Computed values

scalar-relativistic r2SCAN gives an isolated Mg⁰–Lu⁰ atom pair (lowest-energy electronic solution found) an excitation energy from the lowest to the next electron configuration found at 1.3 Å of 0.14 eV, an excitation energy from the lowest to the next electron configuration found at 1.4 Å of 0.16 eV, an excitation energy from the lowest to the next electron configuration found at 1.5 Å of 0.36 eV, an excitation energy from the lowest to the next electron configuration found at 1.6 Å of 0.40 eV, an excitation energy from the lowest to the next electron configuration found at 1.8 Å of 0.59 eV and an excitation energy from the lowest to the next electron configuration found at 2 Å of 0.90 eV.
scalar-relativistic r2SCAN gives an isolated Li⁰–Zn⁰ atom pair (lowest-energy electronic solution found) an excitation energy from the lowest to the next electron configuration found at 0.45 Å of 0.31 eV, an excitation energy from the lowest to the next electron configuration found at 0.5 Å of 0.21 eV, an excitation energy from the lowest to the next electron configuration found at 0.6 Å of 0.09 eV, an excitation energy from the lowest to the next electron configuration found at 0.7 Å of 0.51 eV, an excitation energy from the lowest to the next electron configuration found at 0.8 Å of 0.94 eV and an excitation energy from the lowest to the next electron configuration found at 1.2 Å of 0.93 eV.